Calculated properties

[one-shot HSE06 on r2SCAN+rVV10 orbitals and geometries] freestanding (110)-oriented HfO2 thin film 8 cation layers thick, cut from the ferroelectric orthorhombic Pca2_1 phase, top and bottom surfaces each with 2 adsorbed H2O per 36 Å² cell, polar direction c (remark: not checked against measurements; sensitive to the arrangement of H): ΔIP vs. bare film (bulk VBM reference, mean of both surfaces) = 0.53 eV
[hybrid DFT (HSE06)] magnesium aluminate spinel, Fe incorporated on the Mg sublattice, μi = μi(pure element) for every species (remark: a hybrid suits this metal reservoir poorly; not checked against measurements): defect formation enthalpy with the Fermi energy at midgap = 2.60 eV, equilibrium charge state for a mid-gap Fermi level = 0.00 e, formation energy at the VBM for charge state +1 = -0.80 eV, formation energy at the VBM for charge state 0 = 2.60 eV, formation energy at the VBM for charge state -1 = 9.49 eV
[rev-vdW-DF2] HfI4/NH-terminated TiN(111), NH filling the next N layer, undissociated, 1.08 molecules/nm² (remark: not checked against measurements; an idealized termination): adsorption energy, negative when adsorption is favourable = -1.71 eV
[r2SCAN-D4//ωB97X-D3(BJ)] the gas-phase ion-pair formation e⁻ + Co(SiCl3)(CO)4 → Co(SiCl3)(CO)3⁻ + CO⁺ + e⁻ (remark: not checked against measurements; the double hybrid and the other functionals disagree): thermochemical reaction threshold ΔE(0 K) = 12.53 eV